DFT results

We ran r2SCAN+rVV10 on zirconium tungsten telluride (ZrWTe4) in P-1, No. 2 and found that its crystallographic density D_x is 7.43 g cm⁻³, its energy above the convex hull of competing phases is 10 meV/atom, its cohesive energy of the solid is 4.64 eV atom⁻¹ and its N(E_F) is 0.15 per eV per atom.
When cobalt nickel carbide (Co3Ni3C) in P-3m1, No. 164 is calculated with GGA-PBEsol, the crystallographic density D_x is 8.77 g cm⁻³, the energy above the convex hull of competing phases is 108 meV/atom and the N(E_F) is 1.18 per eV per atom.
We ran r2SCAN meta-GGA on Ga2GeO5 in P2/m and found that its crystallographic density D_x is 5.79 g cm⁻³, its energy above the convex hull of competing phases is 9 meV/atom and its cohesive energy of the solid is 4.95 eV atom⁻¹. Experimentally, Ga2GeO5 (Pnnm) has a density of 4.98 g/cm³.
We ran r2SCAN meta-GGA on Be4BP in I4_1/amd, No. 141 and found that its crystallographic density D_x is 2.24 g cm⁻³, its energy above the convex hull of competing phases is 38 meV/atom and its cohesive energy of the solid is 4.27 eV atom⁻¹.
We ran r2SCAN+rVV10 on Ge2WSe7 in P2, No. 3 and found that its crystallographic density D_x is 5.57 g cm⁻³, its energy above the convex hull of competing phases is 33 meV/atom and its cohesive energy of the solid is 3.87 eV atom⁻¹.
When lithium beryllium nitride (LiBe4N3) in Cmcm, No. 63 is calculated with r2SCAN meta-GGA, the crystallographic density D_x is 2.23 g cm⁻³, the energy above the convex hull of competing phases is 100 meV/atom and the cohesive energy of the solid is 4.93 eV atom⁻¹.
We ran r2SCAN+U on zinc iron scandium oxide (Zn2FeScO5) in P-3m1, No. 164 and found that its crystallographic density D_x is 4.97 g cm⁻³ and its energy above the convex hull of competing phases is 23 meV/atom.
We ran r2SCAN meta-GGA on gallium zirconium oxide (Ga3ZrO6) in P2_1/c, No. 14 and found that its crystallographic density D_x is 5.95 g cm⁻³, its energy above the convex hull of competing phases is 46 meV/atom and its cohesive energy of the solid is 5.60 eV atom⁻¹.